At the r2SCAN+rVV10 level, the band of the Si-O stretch of OH bonded to Hf and Si (mixed with the torsion of OH bonded to Si; 2 modes per cell) at the reacting site before the step Hf-O-H* + SiH(NMe2)3 → Hf-O-SiH(NMe2)2* + HNMe2 (earlier: HfCl4 binds at O-H and loses Cl as HCl, then H2O replaces the grafted group's Cl with OH, releasing HCl (three times)) on (101) surface of α-cristobalite SiO2 with 4.9 Q³ silanols/nm² (1.6 nm² cell) (remark: such values missed their lab check in r2SCAN+rVV10) shows a minimum harmonic wavenumber among the band's modes of 839 1/cm, a highest harmonic frequency in the band of 857 1/cm, a harmonic frequency (E ⊥ surface) of 856 1/cm and a harmonic vibrational frequency (E ∥ surface) of 841 1/cm.